crystal & symmetry & case & theory & remark & result \\
\hline
SiO2 on 4H-SiC(1-100) & - & C atom (bonded to 1 C at 1.55 Å and 3 Si at 1.89 to 1.94 Å; bonded to the added C; 1.3 Å into the 4H-SiC from the interface) at C on Si's site (charge -1; spin moment 1 μB; 2.3 Å into the 4H-SiC from the interface) in a stack & PBEsol ΔSCF on HSE06 geometries & atoms' shifts narrowly missed their lab check; one small model of the interface; the mean of any spin-split line & C 1s core-level shift (CLS) referenced to the same atom in the defect-free cell 0.15 eV \\
pristine cobalt (0001) substrate & - & C atom (in C5MoO5; bonded to O and Mo, and to 2 Co of the surface) of the adsorbed product of the step Mo(CO)6 → Mo(CO)5* + CO*, θ = 1.19 nm⁻² & RPBE ΔSCF on r2SCAN+rVV10 geometries & not checked against measurements; the product may have lower forms & C 1s core-level shift (work function of the adsorbate-free surface added) with respect to C bound to O and Mo in gaseous molybdenum hexacarbonyl -2.85 eV \\
pristine palladium (111) substrate & - & C atom (bonded to H, O and 2 C) of intact adsorbed iPrOH, θ = 0.95 nm⁻² & RPBE ΔSCF on r2SCAN+rVV10 geometries & not checked against measurements & core-level C 1s binding-energy shift (relative to C bonded to H, O and 2 C in gaseous iPrOH, after adding the adsorbate-free surface's work function) -0.81 eV \\
amorphous HfO$_{2}$ with 6.7 OH groups/nm² & - & C atom (in a molecule with no bond to the surface; bonded to 3 C and Ru; one of 2 alike) of intact adsorbed Ru(EtCp)2, θ = 0.84 nm⁻² & HSE06 ΔSCF on r2SCAN+rVV10 geometries & not checked against measurements; one small patch, and a learned potential made the glass & core-level C 1s binding-energy shift (relative to C bonded to 3 C and Ru in gaseous Ru(EtCp)2) -0.67 eV \\
amorphous SiO$_{2}$ with 4.1 F atoms/nm² & - & C atom (bonded to H, 2 C and Hf; one of 8 alike) of intact adsorbed Hf(MeCp)2Me(OMe), θ = 0.69 nm⁻² & PBEsol ΔSCF on r2SCAN+rVV10 geometries & not checked against measurements; one small patch, and a learned potential made the glass; the surface is metastable, as it has a lower form; partly dissociated, with a bond stretched by over 18% & core-level C 1s binding-energy shift (relative to C bonded to H, 2 C and Hf in gaseous Hf(MeCp)2Me(OMe), a mean over 8 such atoms) 0.54 eV \\
hydroxylated ZnO(10$\bar{1}$0) surface of wurtzite with 3.0 terminal OH, 3.0 bridging OH and 3.0 H$_{2}$O molecules per nm² & - & C atom (in C5H7O2; bonded to 3 H and C; one of 2 alike) of reacted acetylacetone (enol) (split into C5H7O2 (on Zn) and H (on O)), θ = 0.75 nm⁻² & r2SCAN ΔSCF on r2SCAN+rVV10 geometries & not checked against measurements; other products may be lower & C 1s binding energy shift referenced to gas-phase 2,4-pentanedione (C bonded to 3 H and C), mean over 2 such atoms -1.06 eV; initial-state part of the C 1s shift (relative to C bonded to 3 H and C in gaseous Hacac, a mean over 2 such atoms) 0.06 eV; final-state (screening) part of the C 1s shift (relative to C bonded to 3 H and C in gaseous Hacac, a mean over 2 such atoms) -1.12 eV \\
CuAu-I ordered In$_{0.5}$Ga$_{0.5}$As & #115 & substitutional Te impurity at the As site complexed with a substitutional C impurity at the As site, In and Ga in alternate (001) planes (the real alloy is mostly random), charge 0, atom: C with 2 Ga at 2.00 to 2.03 Å and 2 In at 2.26 Å, part of the defect & PBEsol ΔSCF on r2SCAN geometries & such values missed their lab check; one k-point can split like atoms by about 0.3 eV & C 1s core-level shift with respect to C_As in the -1 charge state 0.22 eV \\
hydroxylated bixbyite In2O3(111), with 3.4 bridging OH per nm² & - & C atom (in C4H10Ga; bonded to 2 H, C and Ga; C-C 1.53 Å, C-Ga 1.98 Å) of the adsorbed product of the step O-H* + GaEt3 → O-GaEt2* + C2H6, coverage 0.56 per nm² & HSE06 ΔSCF on r2SCAN+rVV10 geometries & not checked against measurements; the product may have lower forms & core-level binding-energy shift of C 1s with respect to C bonded to 2 H, C and Ga in GaEt3 vapor -1.21 eV \\
β-Si$_{3}$N$_{4}$(0001) (6.0 NH$_{2}$/nm², 6.0 NH/nm²) & - & C atom (in a molecule with no bond to the surface; bonded to 3 H and N; one of 4 alike) of intact adsorbed Zr(NEtMe)4, θ = 0.67 nm⁻² & PBEsol ΔSCF on r2SCAN+rVV10 geometries & not checked against measurements & C 1s core-level binding-energy shift relative to C bonded to 3 H and N in gaseous Zr(NEtMe)4, averaged over 4 such atoms -1.15 eV \\
pristine iridium (111) substrate & - & C atom (bonded to 3 H and C) of intact adsorbed (1,5-cyclooctadiene)(ethylcyclopentadienyl)iridium, θ = 0.63 nm⁻² & PBEsol ΔSCF on r2SCAN+rVV10 geometries & not checked against measurements; partly dissociated, with a bond stretched by over 18%; a charge-transfer final state, so the main line may lie higher & core-level C 1s binding-energy shift (relative to C bonded to 3 H and C in gaseous Ir(EtCp)(cod), after adding the adsorbate-free surface's work function) -0.11 eV \\
hydroxylated monoclinic ZrO$_{2}$ ($\bar{1}$11) facet with 4.5 μ-OH groups per nm² & - & C atom (bonded to 4 C) of intact adsorbed tBuCOOH, θ = 0.75 nm⁻² & PBEsol ΔSCF on r2SCAN+rVV10 geometries & not checked against measurements; at best metastable, as a reacted form is lower & core-level C 1s binding-energy shift (relative to C bonded to 4 C in gaseous tBuCOOH) -0.75 eV \\
pristine tungsten (110) substrate & - & C atom (bonded to 3 H and N; one of 6 alike) of intact adsorbed SiH(NMe2)3, θ = 0.88 nm⁻² & r2SCAN ΔSCF on r2SCAN+rVV10 geometries & not checked against measurements; at best metastable, as a reacted form is lower & ΔBE(C 1s) vs. C bonded to 3 H and N in SiH(NMe2)3(g) (adsorbate-free surface work function added) -0.57 eV; initial-state part of the C 1s shift (relative to C bonded to 3 H and N in gaseous SiH(NMe2)3, after adding the adsorbate-free surface's work function) 1.84 eV; final-state (screening) part of the C 1s shift (relative to C bonded to 3 H and N in gaseous SiH(NMe2)3, after adding the adsorbate-free surface's work function) -2.41 eV \\
pristine molybdenum (110) substrate & - & C atom (in C6H6N; bonded to H and 2 C, and to Mo of the surface; C-C 1.43 to 1.46 Å, C-surface Mo 2.25 Å; one of 2 alike) of the adsorbed product of the step aniline → NHPh* + H* (aniline dissociates at a bond to H), θ = 0.89 nm⁻² & r2SCAN ΔSCF on r2SCAN+rVV10 geometries & not checked against measurements; the product may have lower forms & core-level C 1s binding-energy shift (relative to C bonded to H and 2 C in gaseous aniline, C-C 1.39 to 1.40 Å, after adding the adsorbate-free surface's work function) -1.29 eV; initial-state part of the C 1s shift (relative to C bonded to H and 2 C in gaseous aniline, C-C 1.39 to 1.40 Å, after adding the adsorbate-free surface's work function) 1.47 eV; final-state (screening) part of the C 1s shift (relative to C bonded to H and 2 C in gaseous aniline, C-C 1.39 to 1.40 Å, after adding the adsorbate-free surface's work function) -2.76 eV \\
clean (10$\bar{1}$0) surface of GaN & - & C atom (bonded to 3 H and Pt; C-Pt 2.04 Å; one of 2 alike) of intact adsorbed Pt(MeCp)Me3, θ = 1.01 nm⁻² & PBEsol ΔSCF on r2SCAN+rVV10 geometries & not checked against measurements; partly dissociated, with a bond stretched by over 18%; at best metastable, as a reacted form is lower & core-level C 1s binding-energy shift (relative to C bonded to 3 H and Pt in gaseous Pt(MeCp)Me3) -0.39 eV \\
2×1-reconstructed Si(100) slab with both atoms of every dimer singly Br-terminated & - & C atom (in C2H6In; bonded to 3 H and In; one of 2 alike) of reacted InMe3 (split into C2H6BrIn (with Br from the slab, with no bond to the surface) and CH3 (on Si)), θ = 0.85 nm⁻² & HSE06 ΔSCF on r2SCAN+rVV10 geometries & not checked against measurements; other products may be lower & C 1s core-level shift relative to C bonded to 3 H and In in gas-phase InMe3 -0.80 eV \\
pristine rhodium (111) substrate & - & C atom (bonded to O and Co, and to Rh of the surface; one of 4 alike) of intact adsorbed dicobalt hexacarbonyl tert-butylacetylene, θ = 1.01 nm⁻² & PBEsol ΔSCF on r2SCAN+rVV10 geometries & not checked against measurements; partly dissociated, with a bond stretched by over 18%; at best metastable, as a reacted form is lower & core-level C 1s binding-energy shift (relative to C bonded to O and Co in gaseous CCTBA, a mean over 6 such atoms, after adding the adsorbate-free surface's work function) -2.40 eV \\
adsorbate-free cubic-phase TaN(100) with structural distortion & - & C atom (bonded to 2 H, N and C; one of 4 alike) of intact adsorbed Zr(NEtMe)4, θ = 0.65 nm⁻² & RPBE ΔSCF on r2SCAN+rVV10 geometries & not checked against measurements; the thin slab distorts; the surface is metastable, as it has a lower form; the slab is probably too thin, so it may be 0.4 eV off; the hole is probably overscreened in this small cell & core-level C 1s binding-energy shift (relative to C bonded to 2 H, N and C in gaseous Zr(NEtMe)4, after adding the adsorbate-free surface's work function) -1.09 eV \\
gaseous propene & - & C atom (bonded to 3 H and C), isolated molecule & all-electron r2SCAN ΔSCF on r2SCAN+rVV10 geometries & - & ΔE$_{B}$(C 1s) relative to C bound to 4 H in CH$_{4}$(g) 0.03 eV \\
zinc-blende ZnS(110) with as many H$_{2}$S as top-layer Zn, one in three dissociated to SH and H & - & C atom (in C2H6S; bonded to 3 H and C) of reacted EtSH (bonded to the surface, from which H2S came loose), θ = 0.82 nm⁻² & r2SCAN ΔSCF on r2SCAN+rVV10 geometries & not checked against measurements; the surface is metastable, as it has a lower form; other products may be lower & C 1s binding energy shift relative to C bonded to 3 H and C in gas-phase ethanethiol -0.81 eV; initial-state part of the C 1s shift (relative to C bonded to 3 H and C in gaseous EtSH) 0.35 eV; final-state (screening) part of the C 1s shift (relative to C bonded to 3 H and C in gaseous EtSH) -1.16 eV \\
surface-hydroxylated (0001) α-Al$_{2}$O$_{3}$ (areal density of bridging OH = 15.3 nm⁻²) & - & C atom (in C8H8O2Ru; bonded to H, 2 C and Ru; C-C 1.41 to 1.45 Å, C-Ru 2.19 Å; one of 2 alike) of the adsorbed product of the step Ru(chd)(CO)3 → Ru(chd)(CO)2* + CO (chd = 1,3-cyclohexadiene), θ = 0.73 nm⁻² & r2SCAN ΔSCF on r2SCAN+rVV10 geometries & not checked against measurements; the product may have lower forms & core-level C 1s binding-energy shift (relative to C bonded to H, 2 C and Ru in gaseous Ru(chd)(CO)3, C-C 1.43 to 1.51 Å, C-Ru 2.22 Å) -0.85 eV; initial-state part of the C 1s shift (relative to C bonded to H, 2 C and Ru in gaseous Ru(chd)(CO)3, C-C 1.43 to 1.51 Å, C-Ru 2.22 Å) -0.28 eV; final-state (screening) part of the C 1s shift (relative to C bonded to H, 2 C and Ru in gaseous Ru(chd)(CO)3, C-C 1.43 to 1.51 Å, C-Ru 2.22 Å) -0.57 eV \\
pristine aluminum (111) substrate & - & C atom (in CH3; bonded to 3 H, and to Al of the surface) of the adsorbed product of the step AlMe2(OiPr) → AlMe(OiPr)* + Me*, θ = 0.91 nm⁻² & r2SCAN ΔSCF on r2SCAN+rVV10 geometries & not checked against measurements; the product may have lower forms & ΔBE (C 1s, adsorbate-free surface WF added) vs. C bonded to 3 H and Al in the gas-phase DMAI monomer, AlMe2(OiPr) -2.35 eV; initial-state part of the C 1s shift (relative to C bonded to 3 H and Al in gaseous AlMe2(OiPr), after adding the adsorbate-free surface's work function) 0.25 eV; final-state (screening) part of the C 1s shift (relative to C bonded to 3 H and Al in gaseous AlMe2(OiPr), after adding the adsorbate-free surface's work function) -2.60 eV \\
C & Fd-3m & Mg on C's site next to Si on C's site, charge 0, atom: C with 3 C at 1.52 to 1.54 Å and 1 Si at 1.82 Å, 1.8 Å from the defect & HSE06 ΔSCF on r2SCAN geometries & such values missed their lab check; one k-point can split like atoms by about 0.3 eV & C 1s binding energy shift with respect to the pristine bulk -1.59 eV \\
pristine anatase TiO$_{2}$(101) & - & C atom (bonded to 3 H and C) of intact adsorbed BuSH, θ = 0.86 nm⁻² & PBEsol ΔSCF on r2SCAN+rVV10 geometries & not checked against measurements & core-level C 1s binding-energy shift (relative to C bonded to 3 H and C in gaseous BuSH) -0.61 eV \\
clean NiSi(010) (Pnma setting, b the shortest axis) & - & C atom (in CH3; bonded to 3 H, and to Si of the surface) of reacted Pt(MeCp)Me3 (split into C2H6Pt (on Ni and Si), C6H7 (on Ni and Si) and CH3 (on Si)), θ = 0.89 nm⁻² & r2SCAN ΔSCF on r2SCAN+rVV10 geometries & not checked against measurements; the thin slab distorts; the surface is metastable, as it has a lower form; other products may be lower & C 1s XPS chemical shift vs. C bonded to 3 H and Pt in gas-phase (MeCp)PtMe3 (adsorbate-free surface work function added) -0.94 eV; initial-state part of the C 1s shift (relative to C bonded to 3 H and Pt in gaseous Pt(MeCp)Me3, after adding the adsorbate-free surface's work function) 0.81 eV; final-state (screening) part of the C 1s shift (relative to C bonded to 3 H and Pt in gaseous Pt(MeCp)Me3, after adding the adsorbate-free surface's work function) -1.75 eV \\
pristine ruthenium (0001) substrate & - & C atom (bonded to N and 3 C) of intact adsorbed Ta(NtBu)(NEt2)3, θ = 0.63 nm⁻² & RPBE ΔSCF on r2SCAN+rVV10 geometries & not checked against measurements & core-level C 1s binding-energy shift (relative to C bonded to N and 3 C in gaseous Ta(NtBu)(NEt2)3, after adding the adsorbate-free surface's work function) 0.15 eV \\
clean (100) surface of germanium with p(2×2) ordering of buckled dimers & - & C atom (in C8H13Pt; bonded to H, 2 C and Pt; one of 4 alike) of reacted Pt(MeCp)Me3 (split into C8H13Pt (on Ge) and CH3 (on Ge)), θ = 0.78 nm⁻² & r2SCAN ΔSCF on r2SCAN+rVV10 geometries & not checked against measurements; other products may be lower & core-level C 1s binding-energy shift (relative to C bonded to H, 2 C and Pt in gaseous Pt(MeCp)Me3, a mean over 4 such atoms) -0.73 eV; initial-state part of the C 1s shift (relative to C bonded to H, 2 C and Pt in gaseous Pt(MeCp)Me3, a mean over 4 such atoms) 0.89 eV; final-state (screening) part of the C 1s shift (relative to C bonded to H, 2 C and Pt in gaseous Pt(MeCp)Me3, a mean over 4 such atoms) -1.62 eV \\
β-Ga$_{2}$O$_{3}$ (010) surface without adsorbates & - & C atom (bonded to 3 H and C) of intact adsorbed EtOH, θ = 0.73 nm⁻² & PBEsol ΔSCF on r2SCAN+rVV10 geometries & not checked against measurements; the surface is metastable, as it has a lower form & ΔBE(C 1s) relative to the C bonded to 3 H and C in gaseous C2H5OH 0.03 eV \\
clean (100) surface of TiN & - & C atom (bonded to H and 2 C; one of 3 alike) of intact adsorbed MgCp2, θ = 0.86 nm⁻² & RPBE ΔSCF on r2SCAN+rVV10 geometries & not checked against measurements; partly dissociated, with a bond stretched by over 18% & core-level C 1s binding-energy shift (relative to C bonded to H, 2 C and Mg in gaseous MgCp2, after adding the adsorbate-free surface's work function) -2.56 eV \\
amorphous Ta$_{2}$O$_{5}$ with 4.7 OH groups/nm² & - & C atom (in C9H21O3Ti; bonded to 3 H and C; one of 6 alike) of the adsorbed product of the step O-H* + Ti(OiPr)4 → O-Ti(OiPr)3* + iPrOH, θ = 0.79 nm⁻² & HSE06 ΔSCF on r2SCAN+rVV10 geometries & not checked against measurements; one small patch, and a learned potential made the glass; the surface is metastable, as it has a lower form; the product may have lower forms & core-level C 1s binding-energy shift (relative to C bonded to 3 H and C in gaseous Ti(OiPr)4) -0.71 eV \\
4H-SiC (11$\bar{2}$0), clean & - & C atom (bonded to 3 H and C) of intact adsorbed EtOH, θ = 0.93 nm⁻² & PBEsol ΔSCF on r2SCAN+rVV10 geometries & not checked against measurements; at best metastable, as a reacted form is lower & ΔBE(C 1s) relative to the C bonded to 3 H and C in gaseous C2H5OH 0.11 eV \\
pristine platinum (111) substrate & - & C atom (in C3NiO3; bonded to O and Ni) of the adsorbed product of the step Ni(CO)4 → Ni(CO)3* + CO*, θ = 0.94 nm⁻² & RPBE ΔSCF on r2SCAN+rVV10 geometries & not checked against measurements; the program warned about the relaxation's electronic state; the product may have lower forms & C 1s CLS with the bare substrate's work function added, vs. gaseous Ni(CO)$_{4}$ (C site bonded to O and Ni) -2.27 eV \\
hydroxylated rutile SnO$_{2}$(110) (OH_t 4.7 nm⁻², OH_br 4.7 nm⁻²) & - & C atom (in C2H6GaO; bonded to 2 H, C and Ga) of the adsorbed product of the step O-GaEt2* + H2O → O-GaEt(OH)* + C2H6 (earlier: GaEt3 binds at O-H and loses Et as C2H6), θ = 0.78 nm⁻² & HSE06 ΔSCF on r2SCAN+rVV10 geometries & not checked against measurements; the product may have lower forms & core-level binding-energy shift of C 1s with respect to C bonded to 2 H, C and Ga in GaEt3 vapor -0.19 eV \\